Calculated properties

4H-SiC [P63mc], boron–fluorine defect pair (B_Si–F_i), 4H polytype, charge 0, Cs symmetry, atom: the defect's B, with 1 F and 3 C as neighbours / r2SCAN (remark: the structure may be metastable in r2SCAN) / on-site IFC along the stiffest principal axis (rest of the lattice fixed) 21.5 eV/Å² / on-site force constant along the intermediate principal axis (all other atoms fixed) 19.5 eV/Å² / lowest eigenvalue of the single-atom Hessian (all other atoms frozen) 16.1 eV/Å²
quartz (SiO2) [P3221], carbon on the oxygen site (CO), charge +2, C1 symmetry, atom: the defect's C, with 1 O and 2 Si as neighbours / r2SCAN (remark: further local modes may be missing) / on-site IFC along the stiffest principal axis (rest of the lattice fixed) 60.8 eV/Å² / on-site force constant along the intermediate principal axis (all other atoms fixed) 26.7 eV/Å² / lowest eigenvalue of the single-atom Hessian (all other atoms frozen) 12.8 eV/Å²
HfZrO4 [Pc], N on O's site next to Ta on Hf's site, polar orthorhombic phase, Hf and Zr in alternate (001) planes, charge 0, at a 4-fold site of O, C1 symmetry, atom: the defect's N, with 1 Ta, 2 Zr, 1 Hf and 4 O as neighbours / r2SCAN / on-site IFC along the stiffest principal axis (rest of the lattice fixed) 25.5 eV/Å² / on-site force constant along the intermediate principal axis (all other atoms fixed) 19.3 eV/Å² / lowest eigenvalue of the single-atom Hessian (all other atoms frozen) 13.8 eV/Å²
GaN, hydrogen–nitrogen defect pair (H_i–N_i), charge +1, C1 symmetry, atom: the defect's N, with 1 H, 1 N and 2 Ga as neighbours / r2SCAN / on-site IFC along the stiffest principal axis (rest of the lattice fixed) 51.3 eV/Å² / on-site force constant along the intermediate principal axis (all other atoms fixed) 40.9 eV/Å² / lowest eigenvalue of the single-atom Hessian (all other atoms frozen) 18.2 eV/Å²
diamond cubic Si [Fd-3m], N on Si's site next to Sn on Si's site, charge +1, C3v symmetry, atom: the defect's N, with 3 Si and 1 Sn as neighbours / r2SCAN (remark: may depend on the cell's size and k-points) / on-site IFC along the stiffest principal axis (rest of the lattice fixed) 11.3 eV/Å² / on-site force constant along the intermediate principal axis (all other atoms fixed) 11.1 eV/Å² / lowest eigenvalue of the single-atom Hessian (all other atoms frozen) 8.04 eV/Å²
monoclinic HfO2 [P21/c], sulfur–silicon defect pair (SO–SiHf), charge 0, at a 4-fold site of O, C1 symmetry, atom: the defect's Si, with 4 O and 1 S as neighbours / r2SCAN / on-site IFC along the stiffest principal axis (rest of the lattice fixed) 35.9 eV/Å² / on-site force constant along the intermediate principal axis (all other atoms fixed) 29.4 eV/Å² / lowest eigenvalue of the single-atom Hessian (all other atoms frozen) 19.7 eV/Å²
beta-Si3N4, vacancy–hydrogen defect pair (V_N–H_i), charge +2, Cs symmetry, atom: the defect's H, with 2 Si as neighbours / r2SCAN / on-site IFC along the stiffest principal axis (rest of the lattice fixed) 4.64 eV/Å² / on-site force constant along the intermediate principal axis (all other atoms fixed) 4.36 eV/Å² / lowest eigenvalue of the single-atom Hessian (all other atoms frozen) 3.02 eV/Å² / harmonic zero-point energy difference (H minus D) 56 meV
α-Al2O3 [R-3c], C on Al's site, charge +3, C1 but nearly C3 symmetry, atom: the defect's C, with 3 O as neighbours / r2SCAN / on-site IFC along the stiffest principal axis (rest of the lattice fixed) 67.1 eV/Å² / on-site force constant along the intermediate principal axis (all other atoms fixed) 65.1 eV/Å² / lowest eigenvalue of the single-atom Hessian (all other atoms frozen) 23.7 eV/Å²